When BaAgPTe4 (I-4) is calculated with HSE06 hybrid DFT, the reflectance at 589 nm is 21.42 %, the refractive index at 589 nm is 2.537, the extinction coefficient at 589 nm is 0.635, the refractive index at 193 nm is 1.713 and the extinction coefficient at 193 nm is 1.415.
When hexagonal C2 Cr4 Ga1 Ni1 (No. 187) is calculated with r²SCAN+rVV10, the reflectance at 589 nm is 59.10 %, the refractive index at 589 nm is 3.340, the extinction coefficient at 589 nm is 3.719, the refractive index at 193 nm is 1.875 and the extinction coefficient at 193 nm is 2.921.
We ran DFT (PBEsol) on VNiGe (P-6m2) (+4.5% shear strain between [0001] and [1-100]) and found that its reflectance at 589 nm is 48.55 %, its refractive index at 589 nm is 3.663, its refractive index at 193 nm is 2.006 and its extinction coefficient at 193 nm is 2.448.
We ran r2SCAN meta-GGA on triclinic Bi1 Sb1 Sn2 Te5 (No. 1) (P1 configuration, 67% heteroatomic pairs) and found that its reflectance at 589 nm is 61.41 %, its refractive index at 589 nm is 3.775, its extinction coefficient at 589 nm is 4.040, its refractive index at 193 nm is 1.393 and its extinction coefficient at 193 nm is 1.301.
We ran r2SCAN meta-GGA on Ni4Cu2InGa (I4/mmm) and found that its reflectance at 589 nm is 57.62 %, its refractive index at 589 nm is 2.242, its extinction coefficient at 589 nm is 3.263, its refractive index at 193 nm is 1.420 and its extinction coefficient at 193 nm is 1.940.
We ran r2SCAN meta-GGA on orthorhombic As1 Ca1 Cu4 Sb1 (No. 65) and found that its reflectance at 589 nm is 52.28 %, its refractive index at 589 nm is 3.504, its extinction coefficient at 589 nm is 3.014, its refractive index at 193 nm is 1.542 and its extinction coefficient at 193 nm is 1.980.
We ran r2SCAN meta-GGA on hexagonal Ni3 W1 (No. 194) ((112̄0) in-plane biaxial strain of +2.4%) and found that its reflectance at 589 nm is 65.85 %, its refractive index at 589 nm is 4.864, its extinction coefficient at 589 nm is 4.752, its refractive index at 193 nm is 1.121 and its extinction coefficient at 193 nm is 2.229.
We ran DFT (PBEsol) on monoclinic Ga6 In1 P4 Sb3 (No. 8) and found that its reflectance at 589 nm is 43.96 %, its refractive index at 589 nm is 4.527, its extinction coefficient at 589 nm is 1.328, its refractive index at 193 nm is 0.883 and its extinction coefficient at 193 nm is 2.478.
When orthorhombic Al2 Co1 Ni1 (No. 38) is calculated with DFT (PBEsol), the reflectance at 589 nm is 40.61 %, the refractive index at 589 nm is 2.547, the extinction coefficient at 589 nm is 2.138, the refractive index at 193 nm is 1.547 and the extinction coefficient at 193 nm is 2.546.
We ran r2SCAN meta-GGA on ZrTi2V (P4/mmm) and found that its reflectance at 589 nm is 51.90 %, its refractive index at 589 nm is 2.837, its extinction coefficient at 589 nm is 2.978, its refractive index at 193 nm is 0.900 and its extinction coefficient at 193 nm is 1.974.
When trigonal S2 Se4 Ta2 Ti1 (No. 156) is calculated with r²SCAN+D3(BJ), the reflectance at 589 nm is 25.79 %, the refractive index at 589 nm is 2.897, the extinction coefficient at 589 nm is 0.654, the refractive index at 193 nm is 1.823 and the extinction coefficient at 193 nm is 2.124.
We ran r2SCAN meta-GGA on tetragonal Co1 Ni4 Si3 Y2 (No. 115) (under uniaxial strain of -1% in the [100] direction) and found that its reflectance at 589 nm is 55.55 %, its refractive index at 589 nm is 2.569, its extinction coefficient at 589 nm is 3.222, its refractive index at 193 nm is 1.816 and its extinction coefficient at 193 nm is 1.770.